Calculated properties

Crystal  System  Method  Remark  Result
amorphous GaZnO_x (Ga/Zn = 5/1)  Ga atom (neighbours O at 1.83, 1.89 and 1.90 Å; nearest metal Ga at 3.22 Å; 1.85 Å from the defect) with the most spin in its sphere at an O vacancy (charge +1; the missing O was bonded to 1 Ga and 2 Zn; nearest metals Ga at 1.9 Å, Zn at 2.3 Å, Zn at 2.5 Å, Ga at 3.3 Å and Ga at 3.5 Å)  HSE06 on r2SCAN geometries  a learned potential made the glass; this form is never the stable one in HSE06  s-projected atomic spin population (PAW sphere) 0.128 electrons; p-projected spin density integrated over the atomic PAW sphere 0.110 electrons; on-site d spin population (PAW sphere) 0.008 electrons
Ca/Ta co-substituted ZrO₂ (monoclinic, P21/c) with cation fractions of 3.12% and 6.25%, respectively  stress-free, one quasi-random Zr29Ta2CaO64 cell  r2SCAN+rVV10  not checked against measurements  pseudocubic lattice parameter, shortest axis 5.123 Å; intermediate pseudocubic lattice parameter 5.229 Å; longest pseudocubic lattice parameter 5.282 Å
gaseous Ni(CO)3(OH2)  name: aquatricarbonylnickel  B2GP-PLYP-D3(BJ)//ωB97X-D3(BJ)  not checked against measurements; spin-contaminated  adiabatic electron affinity (anion is a weakly bound complex of fragments) 0.87 eV; E(neutral) − E(anion) at the optimised anion geometry (weakly bound fragments) 1.37 eV
gaseous FeCl2(CO)2  name: dicarbonyldichloroiron  ωB97X-D3(BJ)  -  stockholder (Hirshfeld) charge on Fe 0.27 e; Hirshfeld charge on each Cl atom -0.29 e; Hirshfeld fragment charge of each CO ligand 0.16 e; Hirshfeld ρs(Fe) 3.55; unpaired spin population on each chlorine from Hirshfeld analysis 0.19; Hirshfeld-integrated spin density on each CO fragment 0.04